First-principles data

## Ba₃Pd₂Ag₇ (R3̄m, No. 166)
HSE12s results
DOS near E_F (about ±0.4 eV): 0.398 states/eV per atom

## Tl3Sb2AsTe6 (C2/m)
DFT-PBEsol results
remark: doubtful: it relaxed to a cell whose proportions differ from the given one's by over 8%
V/N: 31.4 Å3/atom

## TaIr₂, (010) slab, ca. 12 Å thick
DFT-HSE06 results
DOS near E_F (about ±0.2 eV): 0.349 states/eV per atom

## LaCoSb₂ (P4/nmm, No. 129)
WC results
remark: doubtful: it includes the strain energy of another functional's geometry
ΔE_f: -0.63 eV atom⁻¹